Calculated properties

With r2SCAN on r2SCAN+rVV10 geometries, we obtain for a surface Ru atom (bonded to H and 9 Ru, and to C of the adsorbate; level with the adsorbate-free surface's top heavy atom) beside intact adsorbed butanal on clean Ru(0001) (adsorbed at an areal density of 0.99/nm²) a ground-state q$_{Bader}$(Ru) of 0.03 e and a Bader charge on core-ionised Ru, counting the hole's positive charge of -0.25 e. Calculations on a surface Ru atom (bonded to H, 6 Al and 4 Ru; level with the adsorbate-free surface's top heavy atom) beside reacted RuCp2 (split into C10H9Ru (on Al and Ru) and H (on Ru)) on clean (110)-oriented RuAl surface (adsorbed at an areal density of 1.00/nm²) with r2SCAN on r2SCAN+rVV10 geometries (remark: other products may be lower) yield a ground-state q$_{Bader}$(Ru) of -1.65 e and a Bader charge on core-ionised Ru, counting the hole's positive charge of -1.51 e.